Simulation summary

cubic SrF2 (Fm-3m) | DFT-HSE06 | calculated bandgap 9.02 eV
rhombohedral LaPt4CuGa2 (#166) | DFT-r2SCAN | absorption cross section per particle volume (C_abs/V) for a small sphere immersed in water, 400 to 700 nm 19 μm²/μm³ | absorption cross section per particle volume (C_abs/V) for a small sphere immersed in water, 700 to 1350 nm 3.9 μm²/μm³
monoclinic ScHfCoSi2 (#12) | DFT-r2SCAN | average Bader volume of Sc 10.3 Å3 | average Bader volume of Hf 15.7 Å3 | average Bader volume of Co 14.7 Å3 | average Bader volume of Si 18.6 Å3
Yb2Ni21B6 (Fm-3m) | DFT-r2SCAN | spontaneous magnetization 0.10 T | spin polarization at EF -53 %
monoclinic Ba5ScTi4O15 (#8) | DFT-r2SCAN | mean net atomic charge of Ba from Bader analysis 1.58 e | mean net atomic charge of Sc from Bader analysis 2.08 e | mean net atomic charge of Ti from Bader analysis 2.30 e | mean net atomic charge of O from Bader analysis -1.28 e
Ti4NbCo5 (P4/mmm) | DFT-r2SCAN | bare Drude plasma energy 3.84 eV | lowest of the three principal unscreened plasma energies 2.90 eV | energy of the lowest plasmon mode 15.99 eV | opaque-surface solar absorptance α_sol 47 % | luminous transmittance of a 10 nm thick film 21 % | spectral extent of optical hyperbolicity 0.00 eV
tetragonal SrAu2InAl (#119) | DFT-r2SCAN | average Bader volume of Sr 19.6 Å3 | average Bader volume of Au 31.4 Å3 | average Bader volume of In 21.0 Å3 | average Bader volume of Al 12.8 Å3
rhombohedral KCeO2 (#166) | r2SCAN+U | average Bader volume of K 19.8 Å3 | average Bader volume of Ce 18.6 Å3 | average Bader volume of O 16.9 Å3
cubic SmBi (#225) | DFT-HSE06 (remark: 4f levels left out) | calculated bandgap 0.00 eV
orthorhombic Zr2TiAu (#40) | DFT-r2SCAN | net magnetization 0.00 μ_B/atom
monoclinic Ca5AgCl12 (#12) | r2SCAN+rVV10 | net magnetization 0.06 μ_B/atom
orthorhombic Co2PaOsO8 (#65) | r2SCAN+U | Co spin moment magnitude (with SOC) 2.52 μ_B | Os spin moment magnitude (with SOC) 0.32 μ_B